First-principles data

Compound  Space group  Case  Method  Remark  Result
OH⁻-induced splitting of AlF2(H2O)-OAl(OH)2(H2O) (Al2O3 model cluster) at its Al–O bond under aqueous conditions  -  hydrolytic pathway, 1 M etchant, 3 added explicit waters  ωB97M-V/C-PCM//B3LYP-D4  this method missed its lab check; the change with temperature is unreliable; the metal has fewer neighbors than in many solids, so may react far more easily than its film; the metal may hold too few waters; ωB97M-V's barriers on metals are below measured ones; forms with a further bridge, which can be much lower, were left out  log10(k_Eyring/s⁻¹) per bond at 80 °C with 1 mol/L etchant 11.5
elementary step Si(CH3)(CHCH2)* → SiCHCH2* + CH3* on θ-CuAl2(001) with Al termination  -  -  optB88-vdW//rev-vdW-DF2  the same calculation in rev-vdW-DF2 missed its lab check  activation energy from the adsorbed reactant 1.29 eV
cubic copper (Cu)  Fm-3m  magnesium replacing copper at the 60-degree (1/2)⟨110⟩ dislocation, b = 1/2⟨110⟩, ξ ∥ ⟨110⟩, (111) glide plane, defect repeated periodically every 7.6 Å along the line  r2SCAN on PBEsol geometries  this method missed its lab check  binding energy to the dislocation (positive = attractive) 0.31 eV
InGaZnO4  P2/m  Mn on Ga's site, Ga and Zn ordered in rows, charge +1, spin 3/2, about Cs symmetry, nucleus: In with 6 O at 2.13 to 2.26 Å, 3.62 Å from the atom with the most spin, mean of 2 alike  HSE06  -  integrated spin magnetization in the atom's Voronoi volume 0.003 electrons; s-orbital spin population in the atom's PAW sphere 0.001 electrons; site-projected net spin of p character (PAW sphere) 0.002 electrons
clean Si(001)-(2×1) surface  -  reaction SiH2I2(g) → SiH2I* + I* (dissociative adsorption; the two halves go to neighbouring atoms of two dimers in one row) at whichever two nearby dimer atoms give the lowest path (bare Si and bare Si), surface supercell of 2.36 nm²  HSE06-D3(BJ)//r2SCAN+rVV10  r2SCAN+rVV10 missed its lab check on barriers; a lower path may exist; a state with two lone dangling bonds may have a lower, spin-polarized form  energy barrier measured from the adsorbed state 0.15 eV; ΔE‡ measured from the infinitely separated reactants -0.92 eV; reverse barrier 2.25 eV; effective energy barrier (largest climb from any state to any later state on the path) 0.15 eV
wurtzite GaN co-doped with Ca (33.3% of cation sites) and Nb (16.7% of cation sites)  -  fully relaxed, single Ga24Ca16Nb8N48 SQS, single domain  r2SCAN  not checked against measurements  piezoelectric stress constant e31 -0.35 C/m2; piezoelectric stress constant e15 -0.18 C/m2; effective e31 of a clamped film -0.70 C/m2
cubic diindium trioxide  -  indium-site chromium, charge +1, spin 1, on the In site with 6 O at a mean 2.19 Å, about C2 symmetry, nucleus: In with 6 O at 2.12 to 2.32 Å, 3.82 Å from the atom with the most spin, mean of 2 alike  PBEsol on HSE06 geometries  -  C_Q(¹¹⁵In) 204 MHz; integrated spin magnetization in the atom's Voronoi volume 0.002 electrons
amorphous-phase Ga2O3  -  O atom (bonded to 4 Ga; 3.14 Å from the defect) at interstitial H (charge -1; as a hydroxyl; nearest metals Ga at 2.6 Å, Ga at 2.6 Å, Ga at 2.8 Å, Ga at 2.8 Å and Ga at 2.9 Å)  HSE06 on r2SCAN geometries  such values missed their lab check; a learned potential made the glass; metals trap two of the electrons, and in HSE06 such forms are almost never as stable as charge +1  nuclear quadrupole coupling constant C_Q of ¹⁷O 2.91 MHz
SiGe (space group F-43m) doped with 7.3×10²⁰ cm⁻³ N occupying 3.12% of the Ge sublattice  -  chemically ordered alloy, ordered neutral dopants, lattice constants fixed at pristine r2SCAN values, dopant site symmetry 3m, SOC neglected  r2SCAN  not checked against measurements  net magnetisation per impurity atom 1 Bohr magnetons; magnetic moment of the nitrogen atom 0.06 Bohr magnetons; moment carried by the atoms neighbouring nitrogen 0.24 Bohr magnetons
amorphous In-Zn oxide (In:Zn = 5:1)  -  O atom (bonded to 4 In at 2.08 to 2.59 Å), defect-free, quenched sample 1  LAK on r2SCAN geometries  such values missed their lab check; a learned potential made the glass  nuclear quadrupole coupling constant C_Q of ¹⁷O -3.94 MHz
a-SiO2 with 4.1 surface OH sites per nm²  -  loss peak (mostly the O-H stretch of hydrogen-bonded OH bonded to Si) in the infrared difference spectrum (after less before, reacting groups only, field normal to the surface, 20 cm-1 line width) of the step O-H* + O-SiCl3* → (O)2SiCl2* + HCl (earlier: SiCl4 binds at O-H and loses Cl as HCl), simulation cell of 1.5 nm²  r2SCAN+rVV10  such values missed their lab check in r2SCAN+rVV10; one small patch, and a learned potential made the glass; the product may have lower forms  wave number (harmonic) 3745 cm^-1
elementary step SiBrI3* + * → SiBrI2* + I* on tetragonal WSi2(112) with Si termination  -  -  r2SCAN+rVV10//rev-vdW-DF2  not checked against measurements; an adsorbate has partly split  ΔE of reaction with adsorbates at infinite separation -0.59 eV
the gas-phase dissociative ionization e⁻ + AlCl(NCO) → AlCl + NCO⁺ + 2 e⁻  -  -  r2SCAN-D4//ωB97X-D3(BJ)  not checked against measurements  minimum energy thermochemically required for the reaction at 0 K 15.13 eV
single Ru adatom on a pseudomorphic two-layer Cu film on Ru(0001)  -  -  transition-state theory on r2SCAN+rVV10  not checked against measurements; the adatom is metastable, as it's lower once it enters or rearranges the surface; the added element's arrangement is assumed; the prefactor is assumed, and may be tenfold off  single-path hopping rate in the most favorable direction at 25 °C 3e+08 s⁻¹; single-path hopping rate in the most favorable direction at 100 °C 2.8e+09 s⁻¹; single-path hopping rate in the most favorable direction at 250 °C 3.8e+10 s⁻¹; single-path hopping rate in the most favorable direction at 400 °C 1.7e+11 s⁻¹
(CH3)3CNH2(a) → CH3C(CH2)(CH3)NH2(a) + H(a) on the Rh(111) facet  -  -  harmonic transition-state theory on optB88-vdW//rev-vdW-DF2  the same calculation in rev-vdW-DF2 missed its lab check on barriers  base-10 logarithm of the forward reaction rate constant in s⁻¹ at 200 °C 5.7; base-10 logarithm of the forward reaction rate constant in s⁻¹ at 300 °C 6.9; base-10 logarithm of the forward reaction rate constant in s⁻¹ at 400 °C 7.7; log10(k_rev/s⁻¹) at 300 °C, per site at unit coverages 7.2; log10 of the reaction probability per incident gas molecule at 300 °C 0.0
manganese–germanium neutral-atom pair in isolation  -  lowest potential curve found, separated-atom asymptote set to zero  scalar-relativistic CCSD(T)  not checked against measurements  interatomic potential at 0.9 Å 162.3 eV; interatomic potential at 1 Å 101.5 eV; interatomic potential at 1.2 Å 40.79 eV; interatomic potential at 1.3 Å 26.24 eV; interatomic potential at 1.5 Å 10.59 eV; interatomic potential at 1.6 Å 6.453 eV
gas-phase reaction Al(CH3CH(CH3)O)(CH3)2 + SiH3OSiOSiH3 → Al(Si(CH3)(OSiH3)2)(CH3CH(CH3)O)(CH3)  -  second reactant: a molecular model of a twofold Si, which is a silylene; surface modeled: silica  PBE0-D3(BJ)//ωB97X-D3(BJ)  not checked against measurements  Δ‡H at 298 K (singlet PES, referenced to separated reactants) -46.6 kJ/mol
wurtzite-structure GaN with 12.5% of its cation sites occupied by B  -  zero stress, single Ga42B6N48 SQS, homogeneous polarization switching via the nonpolar h-BN-like phase  r2SCAN  the same calculation in r2SCAN+rVV10 missed its lab check; real films switch at far lower fields  intrinsic E_c from the steepest slope of the path (forward) 35.9 MV/cm; theoretical intrinsic coercivity from the steepest slope of the polarization-reversal path, backward 35.9 MV/cm
wurtzite Al0.75Sc0.25N co-doped with Mg (4.17% of cation sites) and Si (4.17% of cation sites)  -  fully relaxed, single Al32Sc12Si2Mg2N48 SQS, single domain  HSE06  the same calculation in r2SCAN+rVV10 missed its lab check  33 component of the piezoelectric strain tensor d 15.3 pm/V; 31 component of the piezoelectric strain tensor d -5.6 pm/V; 15 component of the piezoelectric strain tensor d -2.6 pm/V; d33,f with in-plane substrate clamping, along c 9.36 pm/V
Σ5 (310)[001] symmetric tilt grain boundary in rock-salt TiN  -  -  r2SCAN + Landauer transport  this method missed its lab check on pure metals' clean boundaries; may not be converged  AR 1.61 fΩ m²; R̄ 65.7 %; areal Landauer conductance 0.4091 ×10¹⁵ S/m²
anatase titanium(IV) oxide  -  platinum at an interstitial site  HSE06  this charge state isn't settled  Pt–O nearest-neighbour bond length for charge +5 1.88 Å; Pt–O nearest-neighbour bond length for charge +4 1.96 Å; Pt–O nearest-neighbour bond length for charge +2 2.01 Å
magnesium monoxide (MgO)  -  magnesium vacancy adjacent to oxygen-site nitrogen, most stable geometry for each charge state  r2SCAN  not checked against measurements  (-1/+1) transition level above the valence band 1.09 eV; ∂(ε(+1/-1) − E_VBM)/∂P -9 meV/GPa; d(E_C − E_T)/dp, +1/-1 level 70 meV/GPa
the gas-phase protolysis B(CH3)3 + HCOOH → B(CH3)2(OCHO) + CH4  -  -  transition-state theory with Eckart tunneling on PBE0-D3(BJ)//ωB97X-D3(BJ)  the same calculation in ωB97M-V missed its lab check on rates  decadic logarithm of the reaction rate constant in cm³ per molecule per second at 100 °C in the high-pressure limit -19.2; decadic logarithm of the reaction rate constant in cm³ per molecule per second at 200 °C in the high-pressure limit -18.4; decadic logarithm of the reaction rate constant in cm³ per molecule per second at 300 °C in the high-pressure limit -17.8; decadic logarithm of the reaction rate constant in cm³ per molecule per second at 400 °C in the high-pressure limit -17.3
amorphous Si3N4 surface with 4.3 NH2 nm⁻² and 4.3 NH nm⁻²  -  reaction Mo(CO)6 → MoC6O6(NH2)* (in which the surface's Si-N bond parts, with what it took from the surface in brackets) at a full inhibitor layer of trichloro(propyl)silane (bound by Si(nPr)Cl3 + H* → SiC3H7Cl2* + HCl; 2.6 per nm²), less one molecule per cell,, at a gas pressure of 10 Pa, in a 1.16 nm² simulation cell  transition-state theory on ωB97M-V//r2SCAN+rVV10  not checked against measurements; from a constrained structure, not a true saddle; its edge-sharing tetrahedra may be unusually reactive; one patch of a glass that a learned potential made; the slab has a lower form; with estimated vibrations  log10(k/s⁻¹) from the adsorbed state at 250 °C -9.1